Q: What does r2SCAN+rVV10 give for Be₂Se₃Zn in R3m?
A: The density is 4.71 g cm⁻³, the decomposition energy (negative if stable) is 39 meV atom⁻¹ and the cohesive energy (E_coh) is 3.79 eV/atom.

Task: estimate the r2SCAN+rVV10 result for Al₂Sb₃ in P3m1 (no spin).
Answer: density 4.71 g cm⁻³ and cohesive energy (E_coh) 3.31 eV/atom

Q: What does DFT (r2SCAN) give for CuGa₂Mg in P4₂/mnm?
A: The density is 5.47 g cm⁻³, the decomposition energy (negative if stable) is 161 meV atom⁻¹, the cohesive energy (E_coh) is 2.85 eV/atom and the DOS at E_F is 0.37 per eV per atom.

Task: estimate the r2SCAN+rVV10 result for silver metaniobate in R3c.
Answer: density 6.82 g cm⁻³, decomposition energy (negative if stable) -7 meV atom⁻¹ and cohesive energy (E_coh) 5.82 eV/atom
Experiment gives AgNbO3 (perovskite type) a density of 6.782 g/cm³ (X-ray cell volume).

Task: estimate the DFT (r2SCAN) result for Hf₃Ni₂Ta in Fd-3m.
Answer: density 13.34 g cm⁻³, decomposition energy (negative if stable) 89 meV atom⁻¹, cohesive energy (E_coh) 6.30 eV/atom and DOS at E_F 0.94 per eV per atom

Q: What does DFT (r2SCAN) give for Ti3BeB4C in Amm2?
A: The density is 4.46 g cm⁻³, the decomposition energy (negative if stable) is 90 meV atom⁻¹, the cohesive energy (E_coh) is 6.45 eV/atom and the DOS at E_F is 0.12 per eV per atom.

Task: estimate the DFT (r2SCAN) result for Ba₉La₂O₃₆Ti₁₂ in Cm.
Answer: density 5.82 g cm⁻³, decomposition energy (negative if stable) 22 meV atom⁻¹ and cohesive energy (E_coh) 6.56 eV/atom

Q: What does r2SCAN+rVV10 give for Ba₂OSe in Pmmn?
A: The density is 5.26 g cm⁻³ and the cohesive energy (E_coh) is 5.09 eV/atom.

Q: What does r2SCAN+rVV10 give for NdOBr in P4/nmm?
A: The density is 6.52 g cm⁻³ and the decomposition energy (negative if stable) is -156 meV atom⁻¹.

Q: What does DFT (r2SCAN) give for Ge₂HgO₅ in C2/c?
A: The density is 7.54 g cm⁻³, the decomposition energy (negative if stable) is 40 meV atom⁻¹ and the cohesive energy (E_coh) is 4.23 eV/atom.

Q: What does DFT (r2SCAN) give for Al₁₀C₁₀Ca₄Mg in R3m?
A: The density is 2.98 g cm⁻³, the decomposition energy (negative if stable) is 31 meV atom⁻¹ and the cohesive energy (E_coh) is 5.18 eV/atom.

Task: estimate the DFT (r2SCAN) result for NaAs in P4/mmm.
Answer: density 4.12 g cm⁻³, decomposition energy (negative if stable) 183 meV atom⁻¹, cohesive energy (E_coh) 2.31 eV/atom and DOS at E_F 0.30 per eV per atom